Calculated properties

Compound	Space group	Method	Largest clamped electro-optic coefficient [pm/V]	Maximum clamped electro-optic figure of merit n³r [pm/V]	Constant-strain n³r normalised by the permittivity along the field for the most favourable direction [pm/V]
C₁₀N₂SeF₆	P2₁	at 0 K, r2SCAN+rVV10	1.88	14.4	3.73